Crystal	Space group	Case	Theory	Principal component of A(¹⁷O) with the smallest absolute value [MHz]	Intermediate-magnitude principal value of the ¹⁷O hyperfine tensor [MHz]	¹⁷O principal hyperfine coupling constant (largest in magnitude) [MHz]	A<sub>iso</sub>^core(¹⁷O) [MHz]
α-Al2O3	R-3c	F on O's site next to Hf on Al's site, charge -1, spin 1/2, about C1 symmetry, nucleus: O with 3 Al at 1.82 to 1.99 Å and 1 Hf at 2.12 Å, 2.12 Å from the atom with the most spin	DFT-HSE06	-4.26	-5.03	-24.5	3.75